Computed values

When Mo3NbSc2 (R-3m) is calculated with HSE (remark: without LO-TO splitting), the highest phonon wavenumber at q = 0 (without LO–TO splitting) is 286 cm-1.